First-principles data

According to PET-MAD, on structures that it relaxed and DFT didn't, the (11-2) surface of CuPt2O3 (P2/m) (remark: on (11−2), with the saddle 0.77 eV below the gas) has a dissociative adsorption barrier of gas-phase H$_2$O (MLIP, on MLIP-relaxed structures) of 0.00 eV.
According to PET-MAD, on structures that it relaxed and DFT didn't, a (100)-oriented trirutile magnesium tantalate surface (remark: on (100), with the saddle 1.20 eV below the gas) has a dissociative adsorption barrier of gas-phase H$_2$O (MLIP, on MLIP-relaxed structures) of 0.00 eV.
At the PET-MAD, on structures that it relaxed and DFT didn't level, a (0001)-oriented trigonal Au$_{11}$C$_{30}$PdZr$_{33}$ surface (#147) (remark: on the PdAu3 side of (0001), O next to Pd, H to Au and Pd) shows a dissociative adsorption barrier of gas-phase H$_2$O (MLIP, on MLIP-relaxed structures) of 1.42 eV, a MLIP activation barrier E$_a$ for dissociation of adsorbed H$_2$O at MLIP-optimized geometries of 1.72 eV and a transition-state energy E$_{TS}$ for dissociative adsorption of H$_2$O (ML force field for both relaxation and energies) of 1.42 eV.
According to PET-MAD, on structures that it relaxed and DFT didn't, a (110)-oriented cubic Ca$_3$Pb$_{13}$Pd$_4$ surface (#223) (remark: on (110), O next to Ca, H to Ca and Pb) has a dissociative adsorption barrier of gas-phase H$_2$O (MLIP, on MLIP-relaxed structures) of 0.37 eV, a MLIP activation barrier E$_a$ for dissociation of adsorbed H$_2$O at MLIP-optimized geometries of 1.19 eV, a transition-state energy E$_{TS}$ for dissociative adsorption of H$_2$O (ML force field for both relaxation and energies) of 0.37 eV and a machine-learned force field (MLFF) energy of side-by-side H$_2$O dissociation products at MLFF-optimized geometries of -0.25 eV.
According to PET-MAD, on structures that it relaxed and DFT didn't, a (001)-oriented orthorhombic Pd$_{13}$Tl$_2$ surface (#69) (remark: on (001), next to Pd) has a dissociative adsorption barrier of gas-phase H$_2$O (MLIP, on MLIP-relaxed structures) of 0.39 eV, a MLIP activation barrier E$_a$ for dissociation of adsorbed H$_2$O at MLIP-optimized geometries of 0.85 eV, a transition-state energy E$_{TS}$ for dissociative adsorption of H$_2$O (ML force field for both relaxation and energies) of 0.39 eV and a machine-learned force field (MLFF) energy of side-by-side H$_2$O dissociation products at MLFF-optimized geometries of -0.27 eV.
At the PET-MAD, on structures that it relaxed and DFT didn't level, a (100)-oriented monoclinic B$_2$CdIr$_5$MgNi surface (#10) (remark: on the NiIr2 side of (100), with the saddle 0.24 eV below the gas) shows a dissociative adsorption barrier of gas-phase H$_2$O (MLIP, on MLIP-relaxed structures) of 0.00 eV.
At the PET-MAD, on structures that it relaxed and DFT didn't level, a (10$\bar{1}$)-oriented monoclinic CaS$_{12}$Sb$_4$Y$_3$ surface (#6) (remark: on the first side of (10−1), with the saddle 0.61 eV below the gas) shows a dissociative adsorption barrier of gas-phase H$_2$O (MLIP, on MLIP-relaxed structures) of 0.00 eV.
According to PET-MAD, on structures that it relaxed and DFT didn't, a (021)-oriented monoclinic O$_{16}$SnTi$_7$ surface (#11) (remark: on (021), with the saddle 0.41 eV below the gas) has a dissociative adsorption barrier of gas-phase H$_2$O (MLIP, on MLIP-relaxed structures) of 0.00 eV.